According to DFT (PBEsol), the (110) surface of SrPo (Fm-3m) (11.9 Å film) has an EA of 2.9 eV.
According to DFT (PBEsol), Sr2CaP4 (Fdd2) (remark: doubtful) has an electron band mass of 0.40 mₑ.
At the DFT (r2SCAN) level, a (100) slab of TiNi₈ (I4/mmm, #139) (7.4-Å-thick slab) shows an electronic density of states near the Fermi level (within about 0.2 eV) of 0.991 states/eV per atom, a spin polarization near the Fermi level of -62.04 % and a largest atomic spin magnetic moment of 0.960 μB.
According to BLYP, a (0001) slab of VIr₃ (P6₃/mmc, #194) (8.6-Å-thick slab) has a workfunction of 4.8 eV.
At the DFT (r2SCAN) level, the V_Pt⁰ defect (site 2 of 3) in La₂Pt₄InSi₃ (P4̄m2, #115) (30-atom simulation cell) shows an average outward relaxation of the first-neighbor shell around the defect of 0.074 Å and a maximum host-atom displacement Δr_max of 0.249 Å.
At the mBEEF level, a (112̄0) slab of SrNiSi₂ (R3m, #160) (7.8-Å-thick slab) shows an electronic density of states near the Fermi level (within about 0.2 eV) of 0.486 states/eV per atom.
At the hybrid DFT (HSE06) level, the V_Br⁰ defect (23-fold site) in Sr₇H₁₂Br₂ (P6̄, #174) (63 atoms per supercell, pure elements as reference) (remark: doubtful: a label or description may not fit the structure that was computed) shows a defect formation enthalpy ΔH_f of 4.1 eV.
At the hybrid DFT (HSE06) level, the Hf_Mo defect in Chevrel-phase Mo₃Te₄ (site fraction 1/12) (remark: doubtful: the cell isn't fully relaxed) shows a substitution energy of -0.9 eV.
At the optB88-vdW level, the Pt_Ge⁰ defect (4-fold site) in Ca₂Cu₄PtGe₃ (P4̄m2, #115) (30-atom simulation cell) shows an electronic density of states near the Fermi level (within about 0.4 eV) of 0.410 states/eV per atom.
According to DFT (r2SCAN), a (10-10) film of BaSr2Au6 (about 7 Å thick ({11-20} on the underlying hexagonal axes), with Pt for the outermost Au) has a workfunction of 3.9 eV.
At the WC level, a (112̄0) slab of K₆AsBi (P6̄m2, #187) (8.9-Å-thick slab) (remark: doubtful) shows a workfunction of 1.8 eV.
According to HSE12s, L10 AuCu has an electronic density of states near the Fermi level (within about 0.4 eV) of 0.232 states/eV per atom.